First-principles data

Crystal	Symmetry	Method	Computed bandgap energy [eV]
rubidium yttrium neptunium oxide Rb2Y2NpO6	C2/m	HSE06	3.6